rhombohedral InGaS2 (R3m, no. 160), -1% biaxial strain in the (0001) plane / PBE+D3(BJ) / frequency of the lowest Γ-point optical mode (negative values denote imaginary frequencies): 56.37 cm-1
orthorhombic CsAsBr4 (Cmmm, no. 65) / DFT-PBEsol / frequency of the lowest Γ-point optical mode (negative values denote imaginary frequencies): -79.27 cm-1 / average high-frequency dielectric constant: 4.028 / n_avg (long-wavelength limit, mean over directions): 2.007
TiCu (Pmma) / MACE-MPA-0 (machine-learned potential) / frequency of the lowest Γ-point optical mode (negative values denote imaginary frequencies): 86.19 cm-1
orthorhombic B5N2As3 (Imm2, no. 44) / GFN1-xTB (tight binding) / frequency of the lowest Γ-point optical mode (negative values denote imaginary frequencies): 150.5 cm-1
rhombohedral NaBiO2 (R-3m, no. 166) / MACE-MPA-0 (machine-learned potential) / frequency of the lowest Γ-point optical mode (negative values denote imaginary frequencies): -46.98 cm-1
rhombohedral Sr2HgB2O6 (R-3m, no. 166) / MACE-MPA-0 (machine-learned potential) / frequency of the lowest Γ-point optical mode (negative values denote imaginary frequencies): 52.60 cm-1
cubic cesium hexafluorogermanate (Fm-3m, no. 225), on the lattice of Cs2SiF6 / DFT-r2SCAN / frequency of the lowest Γ-point optical mode (negative values denote imaginary frequencies): 69.06 cm-1 / average high-frequency dielectric constant: 2.051 / n_avg (long-wavelength limit, mean over directions): 1.432 / optical anisotropy Δn (ne − no): 0.000
monoclinic ZrSnSe4 (P2/m, no. 10) / DFT (LDA) / frequency of the lowest Γ-point optical mode (negative values denote imaginary frequencies): 37.52 cm-1
monoclinic Cd3ZnSe4 (Cm, no. 8) / DFT (LDA) / frequency of the lowest Γ-point optical mode (negative values denote imaginary frequencies): 33.46 cm-1
trigonal Mg2ZnO3 (P-3m1, no. 164), -2% uniaxial strain along [0001] / DFT-PBEsol / frequency of the lowest Γ-point optical mode (negative values denote imaginary frequencies): 149.5 cm-1
L12 Pd3Au (Pm-3m, no. 221) / PET-OMat-S (machine-learned potential) / frequency of the lowest Γ-point optical mode (negative values denote imaginary frequencies): 117.2 cm-1
orthorhombic HfNbTi2Si4 (Pmm2, no. 25) / PET-MAD-S 1.6 (machine-learned potential) / frequency of the lowest Γ-point optical mode (negative values denote imaginary frequencies): -51.91 cm-1
cubic RbO4Cl (F-43m, no. 216) / PBEsol+D3(BJ) / frequency of the lowest Γ-point optical mode (negative values denote imaginary frequencies): 11.01 cm-1
orthorhombic Sr2PdO3 (Immm, no. 71), -0.75% biaxial strain in the (100) plane / MACE-MPA-0 (machine-learned potential) / frequency of the lowest Γ-point optical mode (negative values denote imaginary frequencies): -93.19 cm-1
CaCu5-type SrCu5 / DFT-r2SCAN / frequency of the lowest Γ-point optical mode (negative values denote imaginary frequencies): 82.28 cm-1
ZnTe (P6422) / DFT (LDA) / frequency of the lowest Γ-point optical mode (negative values denote imaginary frequencies): 41.01 cm-1
rutile HfO2 (P42/mnm), +3.6% biaxial strain in the (001) plane / DFT-PBE / frequency of the lowest Γ-point optical mode (negative values denote imaginary frequencies): 93.76 cm-1 / average high-frequency dielectric constant: 4.605 [experiment: unstrained HfO2 (phase not stated): electronic permittivity 4 (refractive index squared)]
cubic lithium orthoantimonate (P-43m, no. 215) / MACE-MPA-0+D3(BJ) (machine-learned potential) / frequency of the lowest Γ-point optical mode (negative values denote imaginary frequencies): -133.3 cm-1
orthorhombic titanium orthosilicate (Cmmm, no. 65), -1.5% biaxial strain in the (001) plane / DFT-PBEsol / frequency of the lowest Γ-point optical mode (negative values denote imaginary frequencies): 125.3 cm-1
delta′-niobium nitride (P63/mmc, no. 194), +3% biaxial strain in the (0001) plane, other dimensions held / DFT-r2SCAN / frequency of the lowest Γ-point optical mode (negative values denote imaginary frequencies): 143.0 cm-1
tetragonal Tl2SiBrI5 (I4mm, no. 107) / DFT-r2SCAN / frequency of the lowest Γ-point optical mode (negative values denote imaginary frequencies): -25.68 cm-1
hexagonal Na2MgHg (P63/mmc, no. 194) / vdW-DF-cx / frequency of the lowest Γ-point optical mode (negative values denote imaginary frequencies): 16.19 cm-1
rhombohedral BiRu2AsO6 (R3, no. 146) / MACE-MPA-0 (machine-learned potential) (remark: doubtful: it relaxed to a cell whose proportions differ from the given one's by over 8%) / frequency of the lowest Γ-point optical mode (negative values denote imaginary frequencies): 97.20 cm-1
monoclinic ZrTi2NiSi4 (Pm, no. 6) / PET-OMat-S (machine-learned potential) / frequency of the lowest Γ-point optical mode (negative values denote imaginary frequencies): 99.07 cm-1